Simulation summary

Compound, Symmetry, System, measured, Method, Remark, Result
8H-ZnS, "P63mc, hexagonal", "neutral sulfur monovacancy (site 1 of 4), 48-atom cell, S-rich growth conditions", -, LDA, doubtful: it includes the strain energy of another functional's geometry, formation energy 4.37 eV
Te5Se, P2, -, -, PBE, -, volume 34.0 Å³ per atom
CoNi2Si6, "P-3m1, trigonal", -, -, MS2, -, density of states within about 0.4 eV of the Fermi level 0.173 states/eV per atom
RuCoAl4, "R-3m, rhombohedral", "neutral aluminum monovacancy (10-fold site), 24-atom supercell, referenced to the pure elements", -, r2SCAN, doubtful: it includes the strain energy of another functional's geometry, formation energy 2.43 eV
alpha-cristobalite SiO2, "P41212, tetragonal", "boron on the silicon site, on 1 of 8 sublattice sites", -, PBE+D3, -, net spin moment of the cell 1 μB; largest spin moment on one atom 0.253 μB
Ga5AlN6, "P31m, trigonal", "carbon on the nitrogen site (site 3 of 3), 5.56% C doping", -, PBE, -, lattice constant a 5.551 Å; lattice constant c 5.243 Å; mean distance from the doped site to its 4 nearest neighbours 1.972 Å; change in volume per atom 0.745 %
Ga2Al2SbAs3(11-20) surface, "R3m, rhombohedral", 4.1 Å thin film, -, PBE, -, mean distance to the nearest neighbour 2.452 Å; distance between the film's outermost nuclei 3.018 Å; shortest distance between two atoms 2.412 Å
Mg7ZnO8, "Cmmm, orthorhombic", -, -, PBE0@PBE, -, calculated widest gap near the Fermi level 6.239 eV; calculated gap between filled and empty levels 6.239 eV
Cd2SSe(11-20) surface, "P3m1, trigonal", 6.4 Å thin film, -, PET-MAD-S 1.6+D3(BJ) (machine-learned potential), -, surface energy 0.51 J/m²
HgSnCO(11-20) surface, "R3m, rhombohedral", 3.6 Å thin film, -, r2SCANh, -, calculated band gap 1.54 eV
Fe6AlInC2, Fm-3m, -, -, PBE, -, density of states within about 0.4 eV of the Fermi level 0.948 states/eV per atom; spin polarisation near the Fermi level -39.24 %; largest spin moment on one atom 1.097 μB
MgH2WO5, P-1, -, -, PBE0@PBE, -, calculated band gap 7.19 eV
Zn3Ag5, "Amm2, orthorhombic", -, -, LAK, -, density of states within about 0.4 eV of the Fermi level 0.265 states/eV per atom
Ga3As2Sb, Imm2, "(010) surface, 6.2 Å film", -, PW91, -, work function 4.66 eV
Al2Ga2AsPSb2, "Pm, monoclinic", "neutral aluminum monovacancy (next to 1 As and 3 Sb), supercell of 32 atoms", -, PBEsol, -, calculated gap between filled and empty levels 0.000 eV
Li2MnCoAs2(001) surface, "P-4m2, tetragonal", 12.5 Å thin film, -, PBE, doubtful, surface energy 0.34 J/m²
L12 TaCo3(111) surface, -, 10.4 Å thin film, -, PBE, -, density of states within about 0.2 eV of the Fermi level 1.393 states/eV per atom
MgPb4SnSe2S4, Pm, -, -, HSE06@PBE, -, calculated band gap 0.49 eV
Mg3Al4, "C2/m, monoclinic", -, -, r2SCAN, -, density of states within about 0.4 eV of the Fermi level 0.372 states/eV per atom
MgO, "Fm-3m, cubic", -, "band gap 7.8 eV (rock-salt, approximate)", HSE06@PBE, -, calculated smallest direct gap 6.517 eV
Ir2P, "Fm-3m, cubic", -, -, PBEsol, -, density of states within about 0.2 eV of the Fermi level 0.309 states/eV per atom; mean Fermi velocity 9.691 10⁵ m/s
GaAlAs2, "Pmn21, orthorhombic", -, -, r2SCAN, -, lattice constant a 4.013 Å; lattice constant b 8.028 Å; lattice constant c 5.667 Å; density 4.485 g/cm³; mean distance to the nearest neighbour 2.454 Å; shortest distance between two atoms 2.453 Å
HfSnS4, "P3m1, trigonal", "neutral sulfur monovacancy (site 1 of 4), supercell of 24 atoms", -, r2SCAN, -, calculated widest gap near the Fermi level 0.842 eV; calculated gap between filled and empty levels 0.842 eV
L12 Ni3Mn(111) surface, "Pm-3m, cubic", 4.0 Å thin film, -, PBEsol, -, magnetic moment 1.41 μB per atom
Ti2NbSnS8, "P-1, triclinic", -, -, PBE+D3(BJ), -, density 3.971 g/cm³; mean distance to the nearest neighbour 2.448 Å; lattice constant a 6.575 Å; lattice constant b 6.578 Å; lattice constant c 6.966 Å; mean distance from Sn to its 6 nearest neighbours 2.556 Å
NbSiC2(11-20) surface, "P3m1, trigonal", 6.4 Å thin film, -, PBE, -, surface energy 1.88 J/m²
CoNiSi4(100) surface, "P4/nmm, tetragonal", 5.6 Å thin film, -, LDA, -, work function 5.08 eV
ZnGeN2, "R-3m, rhombohedral", "magnesium on the zinc site, on 1 of 7 sublattice sites", -, r2SCAN, -, lattice constant a 2.957 Å; lattice constant c 15.07 Å; mean distance from the doped site to its 6 nearest neighbours 2.213 Å; change in volume per atom -0.156 %
SrPd2Ge2, "I4/mmm, tetragonal", "neutral germanium monovacancy, 25-atom supercell, referenced to the pure elements", -, PET-OMAD-S (machine-learned potential), -, formation energy 1.95 eV
diamond cubic Si, Fd-3m, -, "band gap 1.12 eV (cubic, 298 K)", PBEsol, -, calculated widest gap near the Fermi level 0.460 eV; calculated gap between filled and empty levels 0.460 eV
TiNbCN, "P3m1, trigonal", "molybdenum on the titanium site, on 1 of 9 sublattice sites", -, LDA, -, lattice constant a 2.983 Å; lattice constant c 5.209 Å; mean distance from the doped site to its 6 nearest neighbours 2.132 Å; change in volume per atom 0.069 %
HfZrSe4, I-4m2, "(100) surface, 7.9 Å film", -, PBEsol, doubtful: the cell's symmetry or starting geometry may have kept it from a lower structure, surface energy 0.40 J/m²